When the reaction HfBr4(g) + 2 Si2H6(g) → HfSi2(s) + 2 SiBr2(g) + 6 H2(g) is calculated with r2SCAN+rVV10//rev-vdW-DF2 (remark: this method missed its lab check, putting depositions too far uphill), the electronic reaction energy is 3.60 eV, the reaction free energy with each gas at 1 bar (200 °C) is 0.64 eV, the reaction free energy with each gas at 1 bar (300 °C) is 0.09 eV and the reaction free energy with each gas at 1 bar (400 °C) is -0.47 eV.
We ran optB88-vdW//rev-vdW-DF2 on the reaction Ru(C2H5)Cp(CO)2(g) + 14 H2O(g) → Ru(s) + 7 CO2(g) + 2 CO(g) + 19 H2(g) (remark: this method missed its lab check, putting depositions too far uphill) and found that its electronic reaction energy is 7.42 eV, its reaction free energy with each gas at 1 bar (200 °C) is -2.89 eV, its reaction free energy with each gas at 1 bar (300 °C) is -4.32 eV and its reaction free energy with each gas at 1 bar (400 °C) is -5.79 eV.
We ran rev-vdW-DF2 on the reaction of ScBr3(g) with 5/2 SiH2Cl2(g) to give ScSi(s), 3/2 SiBr2(g) and 5 HCl(g) (remark: this method missed its lab check, putting depositions too far uphill) and found that its electronic reaction energy is 6.08 eV, its reaction free energy with each gas at 1 bar (200 °C) is 4.20 eV, its reaction free energy with each gas at 1 bar (300 °C) is 3.83 eV and its reaction free energy with each gas at 1 bar (400 °C) is 3.47 eV.
When the reaction TiCpCl3(g) + 2 SiCl4(g) + 13 H2(g) → TiSi2(s) + 5 CH4(g) + 11 HCl(g) is calculated with rev-vdW-DF2 (remark: this method missed its lab check, putting depositions too far uphill), the electronic reaction energy is 3.09 eV, the reaction free energy with each gas at 1 bar (200 °C) is 3.42 eV, the reaction free energy with each gas at 1 bar (300 °C) is 3.25 eV and the reaction free energy with each gas at 1 bar (400 °C) is 3.11 eV.
When the reaction 22/5 Ti5Si3(s) + Si2H6(g) → 19/5 Ti5Si4(s) + 3 TiH2(s) is calculated with optB88-vdW//rev-vdW-DF2 (remark: not checked against measurements), the electronic reaction energy is -5.20 eV, the reaction free energy with each gas at 1 bar (200 °C) is -3.79 eV, the reaction free energy with each gas at 1 bar (300 °C) is -3.52 eV and the reaction free energy with each gas at 1 bar (400 °C) is -3.24 eV.
When the reaction Co(CH2CHCH2)(CO)3(g) + 1/4 chd(g) → Co(s) + 3/4 C6H6(g) + 3 CO(g) + 5/4 H2(g) (chd: 1,3-cyclohexadiene) is calculated with optB88-vdW//rev-vdW-DF2 (remark: this method missed its lab check, putting depositions too far uphill), the electronic reaction energy is 2.24 eV, the reaction free energy with each gas at 1 bar (200 °C) is -0.48 eV, the reaction free energy with each gas at 1 bar (300 °C) is -0.96 eV and the reaction free energy with each gas at 1 bar (400 °C) is -1.44 eV.
When the reaction Ir(MeCp)(chd)(g) + 41/3 O2(g) → Ir(s) + 12 CO2(g) + 25/6 H2(g) + 10/3 H2O(g) (chd: 1,3-cyclohexadiene) is calculated with r2SCAN+rVV10//rev-vdW-DF2 (remark: this method missed its lab check, putting depositions too far uphill), the electronic reaction energy is -55.20 eV, the reaction free energy with each gas at 1 bar (200 °C) is -58.25 eV, the reaction free energy with each gas at 1 bar (300 °C) is -58.80 eV and the reaction free energy with each gas at 1 bar (400 °C) is -59.38 eV.
When the reaction PtF6(g) + 3 H2O(g) → Pt(s) + 3/2 O2(g) + 6 HF(g) is calculated with r2SCAN+rVV10//rev-vdW-DF2 (remark: this method missed its lab check, putting depositions too far uphill), the electronic reaction energy is -1.33 eV, the reaction free energy with each gas at 1 bar (200 °C) is -3.76 eV, the reaction free energy with each gas at 1 bar (300 °C) is -4.23 eV and the reaction free energy with each gas at 1 bar (400 °C) is -4.70 eV.